Relaxed structures from a DFT study of Ti substituting for Al at the Σ11 (113)[1-10] symmetric tilt grain boundary in L12 Al3Sc

They can include metastable forms and reference structures, such as a clean host or a free molecule. Learned potentials proposed many of the starting structures, and made any amorphous part.

A slab (Al131Sc44Ti, net moment 3.1 μB), relaxed in r2SCAN with the first 24 atoms held:
176
Lattice="11.5587 0 0 -2.8897 9.5839 0 0 0 39.16" pbc="T T F"
Sc -1.445 7.403 18.724
Sc 4.334 7.403 18.724
Al -0.007 2.579 18.839
Al 2.896 2.579 18.839
Al 5.773 2.579 18.839
Al 8.675 2.579 18.839
Al 1.444 7.412 18.81
Al 7.224 7.412 18.81
Al 4.334 4.71 20.189
Al 10.114 4.71 20.189
Sc 1.444 4.84 20.193
Sc 7.224 4.84 20.193
Al 0.034 9.574 20.193
Al 2.855 9.574 20.193
Al 5.814 9.574 20.193
Al 8.635 9.574 20.193
Al -0.008 2.581 21.546
Al 2.897 2.581 21.546
Al 5.772 2.581 21.546
Al 8.677 2.581 21.546
Al 1.444 7.412 21.581
Al 7.224 7.412 21.581
Sc -1.445 7.401 21.663
Sc 4.334 7.401 21.663
Ti 4.336 4.791 6.446
Sc 1.369 4.765 6.471
Sc 7.301 4.77 6.47
Al -1.446 5.01 6.578
Al 0.063 9.52 6.569
Al 2.801 9.513 6.58
Al 5.866 9.563 6.577
Al 8.61 9.57 6.564
Al 7.214 2.118 7.535
Al 1.456 2.128 7.551
Al 2.888 6.935 7.59
Al 5.783 6.952 7.574
Sc 4.333 2.158 7.734
Sc 10.118 2.257 7.653
Al 0.01 6.999 7.677
Al 8.661 7.016 7.66
Al 0.001 4.372 8.944
Al 2.905 4.365 8.886
Al 5.769 4.364 8.882
Al 8.667 4.371 8.943
Al 1.447 9.113 8.992
Sc 4.332 9.122 8.967
Al 7.224 9.15 8.968
Sc -1.439 9.153 8.994
Al 8.66 1.757 10.146
Al -1.445 6.523 10.134
Al 4.336 6.511 10.11
Al 0.005 1.763 10.156
Al 2.876 1.763 10.172
Al 5.802 1.757 10.165
Sc 1.454 6.511 10.229
Sc 7.217 6.522 10.217
Al 1.447 3.924 11.43
Sc 4.337 3.931 11.414
Al 7.223 3.925 11.421
Sc 10.113 3.928 11.422
Al -0.003 8.705 11.431
Al 2.901 8.703 11.426
Al 5.774 8.71 11.42
Al 8.672 8.711 11.425
Sc 1.444 1.318 12.646
Al 4.337 1.315 12.646
Sc 7.227 1.317 12.644
Al 10.113 1.313 12.638
Al -0.004 6.096 12.668
Al 2.897 6.095 12.668
Al 5.776 6.097 12.664
Al 8.673 6.099 12.664
Al -0.004 3.49 13.895
Al 2.896 3.489 13.894
Al 5.776 3.489 13.892
Al 8.673 3.489 13.893
Al -1.445 8.283 13.895
Sc 1.447 8.284 13.886
Al 4.336 8.283 13.893
Sc 7.223 8.286 13.883
Al 0 0.883 15.119
Al 2.889 0.882 15.12
Al 5.782 0.882 15.12
Al 8.667 0.882 15.12
Al 1.446 5.668 15.142
Al 7.224 5.669 15.14
Sc -1.445 5.662 15.162
Sc 4.336 5.663 15.159
Al 0.003 7.849 16.343
Al 2.888 7.85 16.343
Al 5.782 7.85 16.343
Al 8.665 7.849 16.342
Sc 1.445 3.051 16.359
Al 4.335 3.052 16.385
Sc 7.225 3.051 16.359
Al 10.114 3.052 16.386
Sc 4.334 0.418 17.576
Sc 10.113 0.418 17.575
Al 1.445 0.47 17.634
Al 7.224 0.47 17.634
Al 0.01 5.195 17.641
Al 2.881 5.196 17.641
Al 5.788 5.196 17.64
Al 8.659 5.196 17.641
Al 0.009 5.197 22.746
Al 2.879 5.197 22.745
Al 5.789 5.197 22.746
Al 8.659 5.197 22.746
Sc 4.334 0.42 22.807
Sc 10.114 0.419 22.807
Al 1.445 0.47 22.754
Al 7.224 0.469 22.754
Sc 1.445 3.051 24.02
Al 4.335 3.053 24.006
Sc 7.224 3.051 24.02
Al 10.114 3.053 24.007
Al 0.001 7.854 24.051
Al 2.888 7.854 24.05
Al 5.78 7.854 24.05
Al 8.667 7.854 24.05
Sc -1.445 5.668 25.232
Al 1.445 5.673 25.228
Sc 4.335 5.668 25.232
Al 7.224 5.673 25.229
Al 0.004 0.879 25.263
Al 2.886 0.879 25.264
Al 5.783 0.879 25.263
Al 8.665 0.879 25.264
Al 0.005 3.493 26.49
Al 2.885 3.493 26.49
Al 5.784 3.493 26.49
Al 8.664 3.493 26.49
Al -1.445 8.278 26.523
Sc 1.445 8.29 26.511
Al 4.335 8.278 26.523
Sc 7.224 8.29 26.511
Sc 1.445 1.318 27.739
Al 4.334 1.319 27.719
Sc 7.224 1.318 27.739
Al 10.114 1.319 27.719
Al 0.007 6.088 27.718
Al 2.883 6.088 27.717
Al 5.787 6.089 27.718
Al 8.663 6.088 27.718
Sc 4.334 3.908 28.937
Sc 10.113 3.908 28.937
Al 1.444 3.901 29.03
Al 7.224 3.902 29.03
Al 0.012 8.729 29.003
Al 2.877 8.729 29.004
Al 5.791 8.729 29.003
Al 8.656 8.729 29.004
Al -0.001 1.753 30.218
Al 2.889 1.752 30.219
Al 5.779 1.753 30.218
Al 8.668 1.752 30.219
Al -1.445 6.54 30.157
Sc 1.445 6.509 30.168
Al 4.334 6.54 30.157
Sc 7.224 6.509 30.168
Al -0.025 4.38 31.532
Al 2.914 4.38 31.531
Al 5.754 4.38 31.532
Al 8.693 4.38 31.531
Sc -1.445 9.215 31.493
Sc 4.334 9.215 31.492
Al 1.445 9.074 31.6
Al 7.224 9.074 31.601
Al 1.445 2.37 32.603
Al 7.224 2.37 32.603
Al -0.084 6.943 32.563
Al 2.973 6.942 32.561
Al 5.696 6.943 32.563
Al 8.752 6.942 32.561
Sc 4.334 2.116 32.66
Sc 10.114 2.116 32.66
